Cu2O3 in Fdd2; DFT-r2SCAN; mean electron mass 1.14 electron masses
ZnSnAsSb in Cc; r²SCAN+D3(BJ); calculated widest gap near the Fermi level 0.201 eV; calculated gap between filled and empty levels 0.201 eV
Ca2VIr3 in P6_3/mmc, (10-10)-oriented surface, slab thickness = 14.2 Å; DFT-r2SCAN; density of states within about 0.2 eV of the Fermi level 0.666 states/eV per atom
Ta3B4 in Immm, substitutional In on the Ta site (7-fold site), with 16.7% indium; WC; density of states within about 0.4 eV of the Fermi level 0.237 states/eV per atom
Sc2SbSe in Pnma, (001) surface, 6.7 Å film; DFT-r2SCAN; density of states within about 0.2 eV of the Fermi level 1.187 states/eV per atom
post-perovskite CaIrO3, (110)-oriented surface, slab thickness = 12.1 Å; DFT-r2SCAN (remark: doubtful); net moment 0.2 μB per atom
Nb8RuAl3C4 in Imm2, neutral Ru self-interstitial, 32-atom host supercell; DFT-PBEsol; density of states within about 0.4 eV of the Fermi level 0.466 states/eV per atom
Mg2Au3Ag3 in Immm, (100) surface, 9.6 Å film; DFT-r2SCAN (remark: doubtful); density of states within about 0.2 eV of the Fermi level 0.314 states/eV per atom
RuPt4Pd3 in I4/mmm, (100)-oriented surface, slab thickness = 3.9 Å; DFT-HSE06 (remark: doubtful: it includes the strain energy of another functional's geometry); surface energy 2.0 J/m²
Sr3MnN3 in Cmcm; DFT-r2SCAN; largest spin moment on one atom 1.672 μB
eulytine (Bi4Si3O12), substitutional vanadium on the Si site, 1/6 substitution; DFT-HSE06; calculated gap between filled and empty levels 3.030 eV; net spin moment of the cell 1 μB; largest spin moment on one atom 0.773 μB
ZrTaSi in P4/nmm, (100)-oriented surface, slab thickness = 7.6 Å; DFT-PBEsol; calculated band gap 0.0 eV